Crystal & Symmetry & Functional & Remark & Result \\
\hline
SrNiSi2 & Cmcm & r2SCAN & - & K_0 90 GPa \\
Sc-Pt-In compound Sc4Pt3In & P4/mmm & r2SCAN & - & calculated band gap including spin-orbit coupling 0.00 eV \\
D019 Co3Mo & P63/mmc & r2SCAN & - & L* 85; colour parameter a* 0.00; yellowness (b*) -2; chroma (C*_ab) 2 \\
Pt-Rh-Ga compound Pt2RhGa & P4/mmm & r2SCAN & - & 5d orbital population per Pt atom (occupied states) 8.9; normalized first moment of the occupied Pt 5d projected density of states about E_F -3.58 eV; 4d orbital population per Rh atom (occupied states) 8.3; normalized first moment of the occupied Rh 4d projected density of states about E_F -2.46 eV; 4s orbital population per Ga atom (occupied states) 1.2; normalized first moment of the occupied Ga 4s projected density of states about E_F -6.98 eV \\
ScAgP2O7 & P21/c & r2SCAN + spin-orbit coupling & - & spin-orbit-induced spin splitting in the valence band 0.00 meV; valence-band linear Rashba/Dresselhaus spin-splitting coefficient 0.00 eV Å; spin splitting of the conduction band 0.00 meV; coefficient α of the linear-in-k spin splitting in the conduction band 0.00 eV Å \\
potassium sodium promethium bromide (K2NaPmBr6) & P21/c & r2SCAN+rVV10 & - & shortest Pm–Br bond length 2.86 Å; shortest Na–Br bond length 2.90 Å; shortest K–Br bond length 3.25 Å \\
radium manganese fluoride (RaMnF6) & R-3m & r2SCAN+U & - & shortest Mn–F bond length 1.81 Å; shortest Ra–F bond length 2.86 Å \\
LaPS & Pnma & r2SCAN + spin-orbit coupling & - & spin-orbit-induced spin splitting in the valence band 0.00 meV; valence-band linear Rashba/Dresselhaus spin-splitting coefficient 0.00 eV Å; spin splitting of the conduction band 0.00 meV; coefficient α of the linear-in-k spin splitting in the conduction band 0.00 eV Å \\
copper palladium selenide (Cu2PdSe3) & C2/m & r2SCAN & - & ε_1 at 633 nm -5.0; imaginary part of the dielectric function at 633 nm 10 \\
lithium iron platinum oxide (Li2Fe3PtO8) & R-3m & r2SCAN+U & - & mean atomic volume 10.7 Å^3/atom \\
cesium zinc arsenide (CsZnAs) & P-6m2 & r2SCAN+rVV10 & - & calculated E_g^dir 0.85 eV \\
Cs2SrU3Se8 & R3m & r2SCAN+rVV10 & - & mean atomic volume 39.5 Å^3/atom \\
Hf2ZrPd2 & P4/mbm & r2SCAN & - & shortest Hf–Pd bond length 2.76 Å; shortest Zr–Pd bond length 3.03 Å \\
yttrium iron carbide (YFeC) & Imma & r2SCAN & - & ρλ product along the least favorable axis 176 ×10⁻¹⁶ Ω m² \\
Co2RhPt & I4/mmm & r2SCAN + spin-orbit coupling & - & MAE per unit volume -1.18 MJ/m³; magnetocrystalline energy -0.19 meV per magnetic atom; spin magnetization 1.26 T \\
terbium ruthenium iodide (Tb7RuI12) & R-3 & r2SCAN+rVV10 & 4f levels left out & DOS(E_F) (with SOC) 0.31 per eV per atom \\